Task: estimate the PBE0-D3(BJ)/SMD//B3LYP-D4 with 12 explicit outer waters result for ligand exchange between [AsO2(OH)2]⁻ and C2H4O2 yielding [AsO2(C2H3O2)(OH)]⁻ and H2O in aqueous solution (ligand, in any protonation state: acetate) (remark: not checked against measurements, and ωB97M-V/SMD's mean absolute error on binding constants is 1.8 log units; a species may have a lower form).
Answer: decimal logarithm of the equilibrium constant K at 25 °C -5.2

Q: What does r2SCAN-D4/SMD//B3LYP-D4 with 12 explicit outer waters give for the reaction of [Ti(OH)4(H2O)2] with C2H5NO2 in water to give [Ti(C2H4NO2)(OH)3(H2O)] and 2 H2O (ligand, in any protonation state: acetohydroxamate) (remark: not checked against measurements, and ωB97M-V/SMD's mean absolute error on binding constants is 1.8 log units)?
A: The decimal logarithm of the equilibrium constant K at 25 °C is 11.6.

Task: estimate the ωB97M-V/C-PCM//B3LYP-D4 with no outer waters result for [ZrF(OH)(H2O)6]^2+ + HF <=> [ZrF2(H2O)6]^2+ + H2O (aqueous) (remark: not checked against measurements, and ωB97M-V/SMD's mean absolute error on binding constants is 8.1 log units).
Answer: decimal logarithm of the equilibrium constant K at 25 °C 8.6

Q: What does r2SCAN-D4/SMD//B3LYP-D4 with no outer waters give for the aqueous-phase ligand exchange between [Hf(OH)4(H2O)2] and C2H4O3 yielding [Hf(C2H2O3)(OH)2(H2O)3] + H2O (ligand, in any protonation state: glycolate) (remark: not checked against measurements, and ωB97M-V/SMD's mean absolute error on binding constants is 8.1 log units)?
A: The decimal logarithm of the equilibrium constant K at 25 °C is 5.7.

Task: estimate the r2SCAN-D4/SMD//B3LYP-D4 with 12 explicit outer waters result for the aqueous equilibrium [Sn(OH)4(H2O)2] + C6H8O7 ⇌ [Sn(C6H6O7)(OH)2(H2O)2] + 2 H2O (ligand, in any protonation state: citrate) (remark: not checked against measurements, and ωB97M-V/SMD's mean absolute error on binding constants is 1.8 log units).
Answer: decimal logarithm of the equilibrium constant K at 25 °C 4.7

Task: estimate the r2SCAN-D4/SMD//B3LYP-D4 with 12 explicit outer waters result for the aqueous equilibrium [TiOF2(OH)2]²⁻ + HF ⇌ [TiOF3(OH)]²⁻ + H2O (remark: not checked against measurements, and ωB97M-V/SMD's mean absolute error on binding constants is 1.8 log units).
Answer: decimal logarithm of the equilibrium constant K at 25 °C 5.9

Q: What does ωB97M-V/C-PCM//B3LYP-D4 with no outer waters give for the aqueous equilibrium [Ge(OH)5]⁻ + H4SiO4 ⇌ [Ge(H3SiO4)(OH)4]⁻ + H2O (ligand, in any protonation state: silicate) (remark: not checked against measurements, and ωB97M-V/SMD's mean absolute error on binding constants is 8.1 log units)?
A: The decimal logarithm of the equilibrium constant K at 25 °C is 4.6.

Q: What does PBE0-D3(BJ)/SMD//B3LYP-D4 with 12 explicit outer waters give for ligand exchange between [TeO(OH)5]⁻ and H4SiO4 yielding [TeO(H3SiO4)(OH)4]⁻ and H2O in aqueous solution (ligand, in any protonation state: silicate) (remark: not checked against measurements, and ωB97M-V/SMD's mean absolute error on binding constants is 1.8 log units)?
A: The decimal logarithm of the equilibrium constant K at 25 °C is -3.0.

Q: What does LC-ωPBE-D3(BJ)/SMD//B3LYP-D4 with no outer waters give for the aqueous equilibrium [Ti(OH)4(H2O)2] + C5H9NO4 ⇌ [Ti(C5H7NO4)(OH)2(H2O)] + 3 H2O (ligand, in any protonation state: L-glutamate) (remark: not checked against measurements, and ωB97M-V/SMD's mean absolute error on binding constants is 8.1 log units)?
A: The decimal logarithm of the equilibrium constant K at 25 °C is 10.2.

Q: What does r2SCAN-D4/SMD//B3LYP-D4 with 12 explicit outer waters give for the aqueous equilibrium [TeO(OH)2(H2O)2] + HF ⇌ [TeF(OH)3(H2O)] + H2O (remark: not checked against measurements, and ωB97M-V/SMD's mean absolute error on binding constants is 1.8 log units)?
A: The decimal logarithm of the equilibrium constant K at 25 °C is 1.3.

Task: estimate the r2SCAN-D4/SMD//B3LYP-D4 with no outer waters result for the aqueous-phase association [WF5(OH)] + HF ⇌ [WF6(H2O)] (remark: not checked against measurements, and ωB97M-V/SMD's mean absolute error on binding constants is 8.1 log units).
Answer: decimal logarithm of the equilibrium constant K at 25 °C -2.6

Task: estimate the ωB97M-V/SMD//B3LYP-D4 with no outer waters result for the aqueous equilibrium [WOF4(OH)]⁻ + HF ⇌ [WOF5]⁻ + H2O (remark: not checked against measurements, and ωB97M-V/SMD's mean absolute error on binding constants is 8.1 log units).
Answer: decimal logarithm of the equilibrium constant K at 25 °C 3.3 and ΔG°_rxn(25 °C) -18.7 kJ/mol